Simulation summary

According to r2SCAN with spin-orbit coupling, SnSb2Te4 (space group R-3m) has a signed inversion gap at the r2SCAN level (positive if normal, negative if inverted) of -0.21 eV.

According to r2SCAN with spin-orbit coupling, hexagonal RbNa₂Bi (space group P6₃/mmc, #194) has a signed inversion gap at the r2SCAN level (positive if normal, negative if inverted) of -0.34 eV.

At the r2SCAN with spin-orbit coupling level, rhombohedral CaGa₂As₂ (space group R3̄m, #166) shows a signed inversion gap at the r2SCAN level (positive if normal, negative if inverted) of 0.10 eV.

At the r2SCAN with spin-orbit coupling level, tetragonal NaCuTe (space group P4/nmm, #129) shows a signed inversion gap at the r2SCAN level (positive if normal, negative if inverted) of 1.13 eV.

According to r2SCAN with spin-orbit coupling, Na5Bi2H (space group Immm) has a signed inversion gap at the r2SCAN level (positive if normal, negative if inverted) of -0.78 eV.

According to r2SCAN with spin-orbit coupling, Tl4MgTe3 (space group I4/mcm) has a signed inversion gap at the r2SCAN level (positive if normal, negative if inverted) of -0.38 eV.

At the r2SCAN with spin-orbit coupling level, cubic Os₂VGa (space group Fm3̄m, #225) shows a signed inversion gap at the r2SCAN level (positive if normal, negative if inverted) of -0.40 eV.

According to r2SCAN with spin-orbit coupling, orthorhombic Li₂BaPb (space group Pmmn, #59) has a signed inversion gap at the r2SCAN level (positive if normal, negative if inverted) of 0.41 eV.

At the r2SCAN with spin-orbit coupling level, rhombohedral SrPb₂P₂ (space group R3̄m, #166) shows a signed inversion gap at the r2SCAN level (positive if normal, negative if inverted) of 0.11 eV.

At the r2SCAN with spin-orbit coupling level, rock-salt LaP (space group Fm-3m) shows a signed inversion gap at the r2SCAN level (positive if normal, negative if inverted) of 0.26 eV.

According to r2SCAN with spin-orbit coupling, chalcopyrite CdSnAs2 (space group I-42d) has a signed inversion gap at the r2SCAN level (positive if normal, negative if inverted) of -0.08 eV.

At the r2SCAN with spin-orbit coupling level, rhombohedral CaPb₂As₂ (space group R3̄m, #166) shows a signed inversion gap at the r2SCAN level (positive if normal, negative if inverted) of -0.32 eV.

According to r2SCAN with spin-orbit coupling, tetragonal CdPo (space group P4₂/mnm, #136) has a signed inversion gap at the r2SCAN level (positive if normal, negative if inverted) of -0.65 eV.

At the r2SCAN with spin-orbit coupling level, CuPt-ordered InGaAs₂ (space group R3m, #160) shows a signed inversion gap at the r2SCAN level (positive if normal, negative if inverted) of 0.08 eV.

At the r2SCAN with spin-orbit coupling level, rhombohedral AgAsSe₂ (space group R3̄m, #166) shows a signed inversion gap at the r2SCAN level (positive if normal, negative if inverted) of 1.27 eV.

According to r2SCAN with spin-orbit coupling, hexagonal LuNbN₂ (space group P6₃/mmc, #194) has a signed inversion gap at the r2SCAN level (positive if normal, negative if inverted) of 0.23 eV.